C8H18O12U [P-1] / r²SCAN+rVV10 / elastic stiffness constant C45: 2.0 GPa / elastic stiffness constant C46: 2.2 GPa / elastic stiffness constant C56: 2.6 GPa